## rhombohedral CaZrNi<sub>2</sub>Sb<sub>2</sub> (11-20) surface (space group R3m, #160), 6.5 Å film
r²SCAN results
E<sub>vac</sub> − E<sub>VBM</sub>: 3.94 eV

## orthorhombic PdAu<sub>5</sub>In<sub>2</sub> (space group Pbam, #55), neutral Au vacancy (VAu) (site 3 of 3), 32-atom cell
HSE results
density of states N(E) averaged over approximately E<sub>F</sub> ± 0.4 eV: 0.281 states/eV per atom

## tetragonal HfTiN<sub>2</sub>O (space group I4mm, #107), Ti-site Zr (ZrTi), 1 in 5
HSE results
computed largest eigenvalue gap in the neighborhood of the Fermi level: 2.273 eV
computed HOMO-LUMO energy gap ΔE<sub>HL</sub>: 2.273 eV

## PdAg (space group P-6m2), neutral N interstitial, 36-atom cell
r2SCAN+SOC results
density of states N(E) averaged over approximately E<sub>F</sub> ± 0.4 eV: 0.426 states/eV per atom

## rhombohedral Sr<sub>2</sub>Ca<sub>2</sub>MgIn<sub>3</sub> (space group R3m, #160)
r²SCAN results
ΔH<sub>f</sub>: -0.45 eV atom⁻¹

## HfZrCu6 (space group Pmm2), Fe substituting for Cu (site 3 of 4), 1 in 24
r²SCAN results
substitution energy E<sub>sub</sub>: 1.08 eV

## orthorhombic MgSnO<sub>2</sub> (0 1 0) surface (space group Ama2, #40), 9.3 Å film
r²SCAN results
γ<sub>surf</sub>: 0.89 J m-2

## orthorhombic YScN<sub>2</sub> (space group Pmmm, #47)
HSE results
computed bandgap energy: 0.99 eV